Computed values

monoclinic Ba2Mg3Ga2 (#12) | r2SCAN | partial DOS of Ba 5d states at E_F per eV and Ba atom: 0.65 | partial DOS of Ga 4s states at E_F per eV and Ga atom: 0.017 | partial DOS of Ga 4p states at E_F per eV and Ga atom: 0.55
Ba2InGa (Amm2) | r2SCAN | partial DOS of Ba 5d states at E_F per eV and Ba atom: 0.72 | partial DOS of In 5s states at E_F per eV and In atom: 0.029 | partial DOS of In 5p states at E_F per eV and In atom: 0.75 | partial DOS of Ga 4s states at E_F per eV and Ga atom: 0.025 | partial DOS of Ga 4p states at E_F per eV and Ga atom: 0.82
YNi3AlB (P6/mmm) | r2SCAN | partial DOS of Y 4d states at E_F per eV and Y atom: 0.66 | partial DOS of Ni 3d states at E_F per eV and Ni atom: 0.65 | partial DOS of Al 3p states at E_F per eV and Al atom: 0.31 | partial DOS of B 2p states at E_F per eV and B atom: 0.33
tetragonal Zr2RuRh (#123) | r2SCAN | partial DOS of Zr 4d states at E_F per eV and Zr atom: 0.61 | partial DOS of Ru 4d states at E_F per eV and Ru atom: 0.55 | partial DOS of Rh 4d states at E_F per eV and Rh atom: 0.68
CuAg8 (P-31m) | r2SCAN | partial DOS of Cu 3d states at E_F per eV and Cu atom: 0.077 | partial DOS of Ag 4d states at E_F per eV and Ag atom: 0.037
monoclinic AmMoN3 (#15) | r2SCAN | partial DOS of Am 6d states at E_F per eV and Am atom: 0.056 | partial DOS of Am 5f states at E_F per eV and Am atom: 1.41 | partial DOS of Mo 4d states at E_F per eV and Mo atom: 0.14 | partial DOS of N 2p states at E_F per eV and N atom: 0.10
CoAu3Sn6 (P21/c) | r2SCAN | partial DOS of Co 3d states at E_F per eV and Co atom: 0.89 | partial DOS of Au 5d states at E_F per eV and Au atom: 0.087 | partial DOS of Sn 5s states at E_F per eV and Sn atom: 0.070 | partial DOS of Sn 5p states at E_F per eV and Sn atom: 0.36
pyrite-type nickel diphosphide | r2SCAN | partial DOS of Ni 3d states at E_F per eV and Ni atom: 0.071 | partial DOS of P 3p states at E_F per eV and P atom: 0.040
orthorhombic CuZrSnS4 (#74) | r2SCAN | partial DOS of Cu 3d states at E_F per eV and Cu atom: 0.081 | partial DOS of Zr 4d states at E_F per eV and Zr atom: 0.78 | partial DOS of Sn 5s states at E_F per eV and Sn atom: 0.49 | partial DOS of Sn 5p states at E_F per eV and Sn atom: 0.024 | partial DOS of S 3p states at E_F per eV and S atom: 0.15
La2Pd3ZnSi4 (P-4m2) | r2SCAN | partial DOS of La 5d states at E_F per eV and La atom: 0.52 | partial DOS of La 4f states at E_F per eV and La atom: 0.083 | partial DOS of Pd 4d states at E_F per eV and Pd atom: 0.17 | partial DOS of Zn 3d states at E_F per eV and Zn atom: 0.013 | partial DOS of Si 3p states at E_F per eV and Si atom: 0.31
AcAg2Zn3 (P6/mmm) | r2SCAN | partial DOS of Ac 6d states at E_F per eV and Ac atom: 1.21 | partial DOS of Ac 5f states at E_F per eV and Ac atom: 0.20 | partial DOS of Ag 4d states at E_F per eV and Ag atom: 0.051 | partial DOS of Zn 3d states at E_F per eV and Zn atom: 0.008
orthorhombic Fe2CoSn3 (#65) | r2SCAN | partial DOS of Fe 3d states at E_F per eV and Fe atom: 0.68 | partial DOS of Co 3d states at E_F per eV and Co atom: 0.75 | partial DOS of Sn 5s states at E_F per eV and Sn atom: 0.058 | partial DOS of Sn 5p states at E_F per eV and Sn atom: 0.30
orthorhombic ZrNi2B2 (#36) | r2SCAN | partial DOS of Zr 4d states at E_F per eV and Zr atom: 0.68 | partial DOS of Ni 3d states at E_F per eV and Ni atom: 0.72 | partial DOS of B 2p states at E_F per eV and B atom: 0.32
Sn6As2Te3S (C2/m) | r2SCAN+rVV10 | partial DOS of Sn 5s states at E_F per eV and Sn atom: 0.18 | partial DOS of Sn 5p states at E_F per eV and Sn atom: 0.19 | partial DOS of As 4s states at E_F per eV and As atom: 0.028 | partial DOS of As 4p states at E_F per eV and As atom: 0.55 | partial DOS of Te 5s states at E_F per eV and Te atom: 0.020 | partial DOS of Te 5p states at E_F per eV and Te atom: 0.40
Y4PdAg2Al (R-3m) | r2SCAN | partial DOS of Y 4d states at E_F per eV and Y atom: 0.85 | partial DOS of Pd 4d states at E_F per eV and Pd atom: 0.13 | partial DOS of Ag 4d states at E_F per eV and Ag atom: 0.069 | partial DOS of Al 3p states at E_F per eV and Al atom: 0.40
orthorhombic CaYPdPt (#38) | r2SCAN | partial DOS of Ca 3d states at E_F per eV and Ca atom: 0.26 | partial DOS of Y 4d states at E_F per eV and Y atom: 0.57 | partial DOS of Pd 4d states at E_F per eV and Pd atom: 0.080 | partial DOS of Pt 5d states at E_F per eV and Pt atom: 0.12